First-principles data

| Formula | Symmetry | Case | Functional | Remark | Result |
|---|---|---|---|---|---|
| Ga3HfIr2NiZr2 | Amm2 | (131) slab, outermost layer NiGa, subsurface ZrGa2 | r2SCAN | - | workfunction 4.3 eV |
| hexagonal Mn3Sn | P63/mmc | isolated Zn impurity | r2SCAN | it replaces Mn; with a chemical potential of 0.0 eV for the replaced atom | solution energy referenced to the solute's elemental chemical potential 0.09 eV |
| CdCl5Cs3 | I4/mcm | (101) slab, outermost layer a half-occupied layer of Cl, subsurface Cs, from the bulk band edges | HSE06 | - | valence band maximum below the vacuum level 7.3 eV |
| Sr4CaO5 | I4/m | Sr vacancy | r2SCAN with HSE06 band edges | - | (-/2-) CTL above the VBM 1.29 eV; (-/2-) CTL below the CBM 3.59 eV |
| CdGeN2 | I-42d | O_N center | HSE06 | - | (+/0) CTL above the VBM 2.01 eV; (+/0) CTL below the CBM 0.02 eV |
| Mg7NiO8 | P4/mmm | (201) slab, outermost layer Mg2O2, subsurface MgNiO2, from the bulk band edges | r2SCAN+U | - | electron affinity (EA) 1.1 eV |
| As4BeSn2Zn | I-42m | (001) slab, outermost layer a half-occupied layer of BeZn, subsurface 2 As, from the bulk band edges | HSE06 | - | electron affinity (EA) 4.6 eV |
| AgAlTe2 | I-42d | V_Al center | r2SCAN+rVV10 with HSE06 band edges | - | unpaired electron number in the q = 0 state 1; unpaired electron number in the q = -1 state 2; unpaired electron number in the q = -2 state 1; unpaired electron number in the q = -3 state 0.00 |